Cd2SrAs2 in P-3m1, trigonal, +1.6% axial strain in the [0001] direction
functional: DFT-r2SCAN
average strain perpendicular to the loading direction: -0.318 %

CuAg in P4/mmm, tetragonal, -0.75% axial strain in the [110] direction
functional: DFT-r2SCAN
average strain perpendicular to the loading direction: 0.293 %

AlNiMg2 in P63/mmc, hexagonal, -1.5% axial strain in the [1-100] direction
functional: DFT-r2SCAN
average strain perpendicular to the loading direction: 0.479 %

PdRhAs in P-62m, hexagonal, -1% axial strain in the [0001] direction
functional: DFT-r2SCAN
average strain perpendicular to the loading direction: 0.339 %

Ti2AlN in P63/mmc, +0.8% uniaxial strain along [0001]
functional: DFT-r2SCAN
average strain perpendicular to the loading direction: -0.182 %

Al2SSe2 in I41md, tetragonal, -2.4% axial strain in the [110] direction
functional: DFT-HSE06
average strain perpendicular to the loading direction: 1.012 %

VS2H in R3m, rhombohedral, +2% axial strain in the [1-100] direction
functional: HSE06+D3
average strain perpendicular to the loading direction: -0.443 %

CoNi4 in R-3m, -1.2% uniaxial strain along [0001]
functional: DFT-PBEsol
average strain perpendicular to the loading direction: 0.271 %

InNi2CoSb in P-6m2, hexagonal, -0.75% axial strain in the [1-100] direction
functional: DFT-r2SCAN
average strain perpendicular to the loading direction: 0.269 %

ilmenite cadmium metastannate in R-3, rhombohedral, -1% axial strain in the [11-20] direction
functional: DFT-HSE06
average strain perpendicular to the loading direction: 0.375 %

rubidium dibromoiodide in R-3m, rhombohedral, -1.2% axial strain in the [0001] direction
functional: DFT-HSE06
average strain perpendicular to the loading direction: 0.623 %

Pd2Rh2SbAs in P4mm, tetragonal, +1% axial strain in the [110] direction
functional: DFT-r2SCAN
average strain perpendicular to the loading direction: -0.279 %

Bi2SnHf6 in P-62m, hexagonal, -1.5% axial strain in the [0001] direction
functional: DFT-r2SCAN
average strain perpendicular to the loading direction: 0.442 %

NiAu2Cr in I-4m2, tetragonal, -1.2% axial strain in the [110] direction
functional: DFT-PBEsol
average strain perpendicular to the loading direction: 0.360 %

CuFeS2 in I-4, +3% uniaxial strain along [001]
functional: DFT-PBEsol
average strain perpendicular to the loading direction: -1.276 %

tantalum(IV) sulfide in R-3m, rhombohedral, +1% axial strain in the [0001] direction
functional: r2SCAN+D3(BJ)
average strain perpendicular to the loading direction: -0.039 %

MoNiF6 in R-3, rhombohedral, +1.2% axial strain in the [0001] direction
functional: DFT-HSE06
average strain perpendicular to the loading direction: -0.562 %

Pt2SnS2Se4 in P3m1, trigonal, +1.2% axial strain in the [1-100] direction
functional: r2SCAN+D3(BJ)
average strain perpendicular to the loading direction: -0.497 %

NiPtCo3Fe5 in P4mm, tetragonal, -1% axial strain in the [110] direction
functional: DFT-PBEsol
average strain perpendicular to the loading direction: 0.361 %

LiNbO3-type ZnTiO3 in R3c, +1.2% uniaxial strain along [0001]
functional: DFT-HSE06
average strain perpendicular to the loading direction: -0.272 %

In3Te4 in R-3m, rhombohedral, -3% axial strain in the [0001] direction
functional: r2SCAN+D3(BJ)
average strain perpendicular to the loading direction: 0.592 %

strontium orthostannate in P42/ncm, tetragonal, -1% axial strain in the [001] direction
functional: DFT-HSE06
average strain perpendicular to the loading direction: 0.362 %

ZnSnSb2 in I-42d, +2.4% uniaxial strain along [110]
functional: DFT-r2SCAN
average strain perpendicular to the loading direction: -0.588 %

AuPdV2S4 in P312, trigonal, +1% axial strain in the [0001] direction
functional: DFT-r2SCAN
average strain perpendicular to the loading direction: -0.340 %